DFT results

crystal; space group; functional; calculated VBM–CBM gap [eV]
orthorhombic CaBiO2I; #38; r2SCAN+rVV10; 2.27